First-principles data

When a neutral O vacancy (V_O) in FeMnO6Sr2 (P4/mmm, #123) is calculated with r2SCAN+U, the total magnetic moment change ΔM upon vacancy formation is 0.92 μ_B.

We ran r²SCAN on a neutral O vacancy (V_O) in As6O25Si5 (R-3, #148) and found that its total magnetic moment change ΔM upon vacancy formation is 0.00 μ_B.

We ran r2SCAN+U on a neutral O vacancy in Ag2MnTeO6 (P-31c) and found that its total magnetic moment change ΔM upon vacancy formation is 0.00 μ_B.

We ran r2SCAN+U on a neutral O vacancy (V_O) in B2FeInO6 (R-3, #148) and found that its total magnetic moment change ΔM upon vacancy formation is 2 μ_B.

When a neutral Si vacancy (V_Si) in BNaO4Si (I-4, #82) is calculated with PBEsol, the total magnetic moment change ΔM upon vacancy formation is 0.00 μ_B.

When a neutral O vacancy (V_O) in O6Si2Sn (C2, #5) is calculated with r²SCAN, the total magnetic moment change ΔM upon vacancy formation is 0.00 μ_B.

When a neutral Ni vacancy (V_Ni) in full-Heusler InNi2Sc is calculated with r²SCAN, the total magnetic moment change ΔM upon vacancy formation is 0.00 μ_B.

When a neutral O vacancy (V_O) in CuLaO4Sr (I4mm, #107) is calculated with r²SCAN, the total magnetic moment change ΔM upon vacancy formation is 0.00 μ_B.

We ran r2SCAN+U on a neutral O vacancy (Vac_O) in layered LiO2V (R-3m, #166) and found that its total magnetic moment change ΔM upon vacancy formation is 0.00 μ_B.

We ran r²SCAN on a neutral O vacancy (V_O) in malayaite (CaO5SiSn) and found that its total magnetic moment change ΔM upon vacancy formation is 0.00 μ_B.

We ran r²SCAN on a neutral O vacancy (V_O) in Ga4O7Sr (C2/c, #15) and found that its total magnetic moment change ΔM upon vacancy formation is 0.00 μ_B.

We ran r²SCAN on a neutral O vacancy in Ca2GaTaO6 (P21/c) and found that its total magnetic moment change ΔM upon vacancy formation is 0.00 μ_B.